Simulation summary

When diffusion of the interstitial O along the Σ3 (111)[1-10] symmetric tilt grain boundary in fluorite NiSi2 is calculated with RPBE (remark: not checked against measurements), the defect segregation energy, E_seg, from the NiSi₂ bulk to the boundary (negative for attraction) is -1.70 eV.